First-principles data

At the r2SCAN meta-GGA level, the beryllium interstitial (Beᵢ) in cubic vanadium gallium carbide (V₃Ga₂C) (P4₁32) shows a binding energy of one added Be atom of -2.91 eV, a volume that one added Be atom takes up of 11.0 Å³ and a change of the cell's net moment with one Be atom added of 0.00 μB.

According to r2SCAN meta-GGA, the beryllium interstitial (Beᵢ) in trigonal zirconium oxide (Zr₆O) (P3̄1m) has a binding energy of one added Be atom of -1.42 eV, a volume that one added Be atom takes up of 12.0 Å³ and a change of the cell's net moment with one Be atom added of 0.00 μB.

According to r2SCAN meta-GGA, interstitial Be in TaRu7 (P-6m2) has a binding energy of one added Be atom of -1.47 eV, a volume that one added Be atom takes up of 9.2 Å³ and a change of the cell's net moment with one Be atom added of 0.00 μB.

According to r2SCAN meta-GGA, the beryllium interstitial (Beᵢ) in orthorhombic hafnium niobium carbide (HfNb₂C₂) (Immm) has a binding energy of one added Be atom of -0.90 eV, a volume that one added Be atom takes up of 4.3 Å³ and a change of the cell's net moment with one Be atom added of 0.00 μB.

At the r2SCAN meta-GGA level, interstitial Be in Fe3AlSi2 (P4/mmm) (remark: with the framework broken) shows a binding energy of one added Be atom of -3.42 eV.

At the r2SCAN meta-GGA level, interstitial Be in Hf5CN4 (R-3m) shows a binding energy of one added Be atom of -4.47 eV, a volume that one added Be atom takes up of 7.7 Å³ and a change of the cell's net moment with one Be atom added of 0.00 μB.

According to r2SCAN meta-GGA, interstitial Be in ErNi2Al3 (P6/mmm) (remark: 4f moments left out) has a binding energy of one added Be atom of -0.84 eV, a volume that one added Be atom takes up of 6.3 Å³ and a change of the cell's net moment with one Be atom added of 0.00 μB.

According to r2SCAN meta-GGA, the beryllium interstitial (Beᵢ) in cubic hafnium niobium carbide (HfNb₃C₄) (Pm3̄m) has a binding energy of one added Be atom of -2.83 eV, a volume that one added Be atom takes up of 8.9 Å³ and a change of the cell's net moment with one Be atom added of 0.00 μB.

According to r2SCAN meta-GGA, interstitial Be in NiPtSi2 (P21/m) has a binding energy of one added Be atom of -0.87 eV, a volume that one added Be atom takes up of 8.0 Å³ and a change of the cell's net moment with one Be atom added of 0.00 μB.

According to r2SCAN meta-GGA, the beryllium interstitial (Beᵢ) in orthorhombic hafnium germanide (HfGe) (Pnma) has a binding energy of one added Be atom of -2.36 eV, a volume that one added Be atom takes up of 11.2 Å³ and a change of the cell's net moment with one Be atom added of 0.00 μB.

According to r2SCAN meta-GGA, interstitial Be in CoP3 (Im-3) (remark: with the framework broken) has a binding energy of one added Be atom of -1.18 eV.

According to r2SCAN meta-GGA, the beryllium interstitial (Beᵢ) in orthorhombic lead oxide (PbO₂) (Pnma) has a binding energy of one added Be atom of 5.27 eV, a volume that one added Be atom takes up of 19.8 Å³ and a change of the cell's net moment with one Be atom added of 0.00 μB.